Computed values

wurtzite AlN in P63mc, Zr on Al's site next to a vacancy of N, charge 0, spin 1, about Cs symmetry, nucleus: N with 4 Al at 1.87 to 1.91 Å, 3.56 Å from the atom with the most spin, mean of 2 alike; HSE06 (remark: the sign means little, as η is near 1); quadrupole coupling eQVzz/h of ¹⁴N -0.15 MHz; field-gradient asymmetry η 0.98